{"compound": "TiGeO4", "space_group": "Cmmm", "method": "r²SCAN+rVV10 for the defects, against the other code's G0W0 band edges", "p-type doping limit above G0W0's valence-band top [eV]": 1.06, "n-type doping limit below G0W0's conduction-band bottom [eV]": -0.64}
{"compound": "corundum-type In2O3", "space_group": "R-3c", "method": "r²SCAN for the defects, against the other code's G0W0 band edges", "p-type doping limit above G0W0's valence-band top [eV]": 1.27, "n-type doping limit below G0W0's conduction-band bottom [eV]": -2.19}